Simulation summary

Crystal	Method	Remark	Result
melt-quenched amorphous Si-Ca-O-N (cation ratio Si:Ca = 62:38, N/(N+O) = 0.09)	r2SCAN+rVV10	a learned potential made the glass	mass density (ρ) 2.784 g/cm³; elastic modulus 81.251 GPa; cation coordination number (mean) 4.811; average bond length d_avg 2.013 angstrom; energy of formation from the elements -2.956 eV per atom
amorphous Ge19S81	a learned potential	-	mass density (ρ) 2.249 g/cm³; number density 34.052 atoms/nm³; average coordination 2.386
amorphous As27S73	r2SCAN+rVV10	a learned potential made the glass	mass density (ρ) 2.75 g/cm³
amorphous Nb61Si39 oxide	r2SCAN+rVV10	a learned potential made the glass; the cells have voids	mass density (ρ) 3.35 g/cm³
melt-quenched amorphous Ti₀.₃₈Zr₀.₃₃Nb₀.₂₉Ox	r2SCAN+rVV10	a learned potential made the glass	mass density (ρ) 4.689 g/cm³; elastic modulus 116.708 GPa; cation coordination number (mean) 5.995; average bond length d_avg 2.026 angstrom; energy of formation from the elements -3.272 eV per atom
melt-quenched amorphous Hf-doped ZrO₂ (11 cation % Hf)	r2SCAN+rVV10	a learned potential made the glass	mass density (ρ) 5.93 g/cm³
amorphous Ta58La42 oxide	r2SCAN+rVV10	a learned potential made the glass	mass density (ρ) 7.328 g/cm³; elastic modulus 89.320 GPa; cation coordination number (mean) 6.542; average bond length d_avg 2.231 angstrom; energy of formation from the elements -3.387 eV per atom
melt-quenched amorphous Ge–Se (34 at.% Ge and 66 at.% Se)	r2SCAN+rVV10	a learned potential made the glass	mass density (ρ) 4.195 g/cm³; elastic modulus 16.206 GPa; mean coordination number ⟨r⟩ 2.667; average bond length d_avg 2.380 angstrom; energy of formation from the elements -0.193 eV per atom
amorphous Ti69Ir25Zr6	DFT-r2SCAN	a learned potential made the glass	mass density (ρ) 8.593 g/cm³; mean coordination number ⟨r⟩ 12.623; average bond length d_avg 2.889 angstrom; energy of formation from the elements -0.458 eV per atom
melt-quenched amorphous Ba₀.₄₅Zn₀.₃₂Si₀.₂₃Ox	r2SCAN+rVV10	a learned potential made the glass	mass density (ρ) 4.925 g/cm³; elastic modulus 52.411 GPa; cation coordination number (mean) 5.273; average bond length d_avg 2.378 angstrom; energy of formation from the elements -2.691 eV per atom
melt-quenched amorphous Si₀.₆₂Y₀.₃₈Ox	r2SCAN+rVV10	a learned potential made the glass	mass density (ρ) 3.53 g/cm³
melt-quenched amorphous Si₀.₃₉Al₀.₃₃Sr₀.₂₈Ox	r2SCAN+rVV10	a learned potential made the glass	mass density (ρ) 3.149 g/cm³; elastic modulus 73.311 GPa; cation coordination number (mean) 4.844; average bond length d_avg 2.049 angstrom; energy of formation from the elements -3.191 eV per atom
melt-quenched amorphous Si₀.₄₉Sr₀.₂₆Mg₀.₂₅Ox	a learned potential	-	mass density (ρ) 3.155 g/cm³; number density 71.181 atoms/nm³; mean coordination number (CN) of cations 4.965
melt-quenched amorphous Si-Ca-O-N (cation ratio Si:Ca = 66:34, N/(N+O) = 0.07)	r2SCAN+rVV10	a learned potential made the glass	mass density (ρ) 2.65 g/cm³
melt-quenched amorphous germanium-selenium (40 at.% Ge and 60 at.% Se)	a learned potential	-	mass density (ρ) 4.378 g/cm³; number density 34.490 atoms/nm³; average coordination 2.802
melt-quenched amorphous Al₀.₅₉Si₀.₂₆Zr₀.₁₅Ox	r2SCAN+rVV10	a learned potential made the glass	mass density (ρ) 3.35 g/cm³